DFT results

DD-PBE0 gives chlorine substituting for oxygen in amorphous gallium zinc oxide with Ga:Zn = 5:1 (site: O, original bonds: O–Ga 1.79 Å, O–Ga 1.88 Å, O–Ga 1.91 Å) (remark: a learned potential made the glass; not checked against measurements; one site in one model) a Fermi level, counted upwards from the conduction band minimum, at which the ion takes two electrons and parts into a neutral O vacancy and a distant ion (charge +1) of -1.33 eV.
HISS predicts that Cl on O's site in amorphous In-Ga-Zn oxide (In:Ga:Zn = 2:1:2) (at an O site originally bonded to Ga at 1.82 Å, In at 2.17 Å, In at 2.27 Å, In at 2.31 Å) (remark: a learned potential made the glass; not checked against measurements; one site in one model) has a Fermi level, counted upwards from the conduction band minimum, at which the ion takes two electrons and parts into a neutral O vacancy and a distant ion (charge +1) of 0.42 eV.
HSE gives a single Cl-for-O substitution in amorphous-phase InGaZnO4 (in place of an O atom that had two Ga neighbors at 1.89 and 1.89 Å and one In neighbor at 2.20 Å) (remark: a learned potential made the glass; not checked against measurements; one site in one model) a Fermi level, counted upwards from the conduction band minimum, at which the ion takes two electrons and parts into a neutral O vacancy and a distant ion (charge +1) of 0.22 eV.
r²SCAN predicts that F on O's site in amorphous In-Ga-Zn oxide (In:Ga:Zn = 1:3:2) (at an O site originally bonded to Ga at 1.82 Å, Zn at 1.99 Å, Zn at 2.00 Å, Zn at 2.02 Å) (remark: a learned potential made the glass; not checked against measurements; one site in one model) has a Fermi level, counted upwards from the conduction band minimum, at which the ion takes two electrons and parts into a neutral O vacancy and a distant ion (charge +1) of 0.52 eV.